Relaxed structures from a DFT study of the step MoO2Cl* → MoO2* + Cl* (earlier: MoO2Cl2 dissociates at its bond to Cl) on bare Ge(100), with buckled dimers (p(2×2))

They can include metastable forms, forms that only their symmetry keeps from distorting, and reference structures, such as a clean host or a free molecule. Many lattices were held, and may come from another functional. Learned potentials proposed many of the starting structures, and made any amorphous part.

A slab (2 Cl, 56 Ge, 16 H, 1 Mo and 2 O atoms), relaxed in r2SCAN+rVV10 with the first 32 atoms held:
77
Lattice="11.3135 0 0 0 11.3135 0 0 0 21" pbc="T T F"
H 9.322 0.855 4.75
H 10.459 1.992 4.75
H 0.855 3.665 4.75
H 1.992 4.802 4.75
H 3.665 6.511 4.75
H 4.802 7.648 4.75
H 6.511 9.322 4.75
H 7.648 10.459 4.75
H 3.683 0.842 4.757
H 4.815 1.974 4.757
H 6.498 3.683 4.757
H 7.63 4.815 4.757
H 9.34 6.498 4.757
H 10.472 7.63 4.757
H 0.842 9.34 4.757
H 1.974 10.472 4.757
Ge 2.828 0 5.688
Ge 8.485 0 5.688
Ge 0 2.828 5.688
Ge 5.657 2.828 5.688
Ge 2.828 5.657 5.688
Ge 8.485 5.657 5.688
Ge 0 8.485 5.688
Ge 5.657 8.485 5.688
Ge 1.414 1.414 7.102
Ge 7.071 1.414 7.102
Ge 4.243 4.243 7.102
Ge 9.899 4.243 7.102
Ge 1.414 7.071 7.102
Ge 7.071 7.071 7.102
Ge 4.243 9.899 7.102
Ge 9.899 9.899 7.102
Ge 5.666 0.003 8.516
Ge 11.3 0.012 8.515
Ge 8.508 2.802 8.54
Ge 2.796 2.867 8.517
Ge 0.027 5.636 8.509
Ge 5.653 5.662 8.51
Ge 2.84 8.452 8.502
Ge 8.459 8.512 8.511
Ge 9.928 7.098 9.833
Ge 4.251 1.462 9.865
Ge 7.102 4.272 9.895
Ge 1.433 9.903 9.855
Ge 9.906 1.379 10.03
Ge 1.405 4.249 10.026
Ge 4.213 7.027 9.961
Ge 7.047 9.898 9.989
Ge 2.841 0.024 11.24
Ge 8.544 5.717 11.248
Ge 0.058 8.453 11.241
Ge 5.654 2.873 11.282
Ge 5.564 8.5 11.366
Ge 0.008 2.799 11.479
Ge 2.856 5.623 11.496
Ge 8.487 11.25 11.489
Ge 7.002 7.017 12.64
Ge 7.03 1.445 12.802
Ge 9.852 4.306 12.778
Ge 1.507 7.227 12.79
Ge 9.976 9.762 12.849
Ge 4.089 9.858 12.811
Ge 1.569 1.442 12.854
Ge 4.162 4.021 12.901
Ge 0.809 10.583 13.635
Ge 4.896 0.661 13.688
Ge 6.125 5.113 13.919
Ge 7.942 3.371 14.022
Ge 10.988 6.122 13.969
Ge 9.316 7.932 14.37
Ge 3.203 2.37 14.549
Ge 2.469 8.86 14.463
Mo 7.002 7.735 15.086
O 6.343 9.292 15.102
O 6.142 6.115 15.499
Cl 0.326 5.437 15.941
Cl 8.48 2.85 16.064

A slab (2 Cl, 56 Ge, 16 H, 1 Mo and 2 O atoms), relaxed in rev-vdW-DF2 with the first 32 atoms held:
77
Lattice="11.3135 0 0 0 11.3135 0 0 0 21" pbc="T T F"
H 9.322 0.855 4.75
H 10.459 1.992 4.75
H 0.855 3.665 4.75
H 1.992 4.802 4.75
H 3.665 6.511 4.75
H 4.802 7.648 4.75
H 6.511 9.322 4.75
H 7.648 10.459 4.75
H 3.683 0.842 4.757
H 4.815 1.974 4.757
H 6.498 3.683 4.757
H 7.63 4.815 4.757
H 9.34 6.498 4.757
H 10.472 7.63 4.757
H 0.842 9.34 4.757
H 1.974 10.472 4.757
Ge 2.828 0 5.688
Ge 8.485 0 5.688
Ge 0 2.828 5.688
Ge 5.657 2.828 5.688
Ge 2.828 5.657 5.688
Ge 8.485 5.657 5.688
Ge 0 8.485 5.688
Ge 5.657 8.485 5.688
Ge 1.414 1.414 7.102
Ge 7.071 1.414 7.102
Ge 4.243 4.243 7.102
Ge 9.899 4.243 7.102
Ge 1.414 7.071 7.102
Ge 7.071 7.071 7.102
Ge 4.243 9.899 7.102
Ge 9.899 9.899 7.102
Ge 0.027 5.638 8.55
Ge 5.656 5.659 8.548
Ge 2.831 8.461 8.547
Ge 5.666 0.006 8.553
Ge 11.298 0.014 8.554
Ge 8.503 2.805 8.586
Ge 2.799 2.864 8.562
Ge 8.462 8.511 8.553
Ge 9.941 7.109 9.923
Ge 4.268 1.469 9.953
Ge 7.107 4.287 9.99
Ge 4.204 7.018 10.021
Ge 1.431 9.92 9.951
Ge 9.9 1.371 10.103
Ge 1.4 4.246 10.098
Ge 7.043 9.897 10.056
Ge 2.852 0.039 11.371
Ge 5.667 2.875 11.419
Ge 8.555 5.731 11.388
Ge 0.063 8.469 11.385
Ge 5.551 8.497 11.457
Ge 0.007 2.79 11.581
Ge 2.858 5.616 11.6
Ge 8.49 11.233 11.599
Ge 7.006 7.053 12.792
Ge 9.863 4.29 12.938
Ge 1.547 7.243 12.946
Ge 7.04 1.427 12.961
Ge 1.581 1.468 13.011
Ge 4.078 9.831 12.964
Ge 9.954 9.754 13.041
Ge 4.132 4.004 13.06
Ge 0.831 10.568 13.821
Ge 4.883 0.652 13.887
Ge 6.121 5.13 14.096
Ge 11.031 6.102 14.143
Ge 7.948 3.361 14.217
Ge 9.314 7.891 14.58
Ge 2.515 8.821 14.714
Ge 3.171 2.399 14.81
Mo 6.96 7.749 15.231
O 6.335 9.338 15.274
O 6.087 6.152 15.704
Cl 0.429 5.383 16.111
Cl 8.523 2.802 16.264

A slab (2 Cl, 56 Ge, 16 H, 1 Mo and 2 O atoms), relaxed in PBEsol with the first 32 atoms held:
77
Lattice="11.3135 0 0 0 11.3135 0 0 0 21" pbc="T T F"
H 9.322 0.855 4.75
H 10.459 1.992 4.75
H 0.855 3.665 4.75
H 1.992 4.802 4.75
H 3.665 6.511 4.75
H 4.802 7.648 4.75
H 6.511 9.322 4.75
H 7.648 10.459 4.75
H 3.683 0.842 4.757
H 4.815 1.974 4.757
H 6.498 3.683 4.757
H 7.63 4.815 4.757
H 9.34 6.498 4.757
H 10.472 7.63 4.757
H 0.842 9.34 4.757
H 1.974 10.472 4.757
Ge 2.828 0 5.688
Ge 8.485 0 5.688
Ge 0 2.828 5.688
Ge 5.657 2.828 5.688
Ge 2.828 5.657 5.688
Ge 8.485 5.657 5.688
Ge 0 8.485 5.688
Ge 5.657 8.485 5.688
Ge 1.414 1.414 7.102
Ge 7.071 1.414 7.102
Ge 4.243 4.243 7.102
Ge 9.899 4.243 7.102
Ge 1.414 7.071 7.102
Ge 7.071 7.071 7.102
Ge 4.243 9.899 7.102
Ge 9.899 9.899 7.102
Ge 5.665 0.005 8.524
Ge 11.303 0.011 8.528
Ge 2.798 2.865 8.532
Ge 0.028 5.636 8.519
Ge 5.655 5.661 8.519
Ge 2.835 8.456 8.514
Ge 8.461 8.509 8.523
Ge 8.507 2.804 8.552
Ge 4.265 1.47 9.894
Ge 7.112 4.286 9.923
Ge 9.938 7.105 9.861
Ge 1.439 9.911 9.891
Ge 9.906 1.379 10.047
Ge 1.403 4.25 10.045
Ge 4.205 7.023 9.972
Ge 7.045 9.899 10.001
Ge 2.86 0.029 11.285
Ge 5.672 2.881 11.319
Ge 8.554 5.727 11.3
Ge 0.058 8.465 11.292
Ge 5.549 8.507 11.38
Ge 0.007 2.8 11.505
Ge 2.855 5.623 11.525
Ge 8.488 11.245 11.509
Ge 6.985 7.026 12.671
Ge 7.034 1.436 12.836
Ge 9.862 4.3 12.838
Ge 1.522 7.239 12.839
Ge 1.577 1.451 12.886
Ge 4.147 4.003 12.934
Ge 4.082 9.834 12.873
Ge 9.955 9.762 12.905
Ge 0.826 10.562 13.647
Ge 4.871 0.671 13.706
Ge 6.128 5.094 13.953
Ge 10.996 6.132 14.023
Ge 7.944 3.354 14.072
Ge 9.287 7.907 14.393
Ge 2.467 8.851 14.546
Ge 3.194 2.37 14.615
Mo 6.972 7.685 15.101
O 6.308 9.242 15.167
O 6.129 6.08 15.562
Cl 0.31 5.507 16.025
Cl 8.463 2.83 16.12
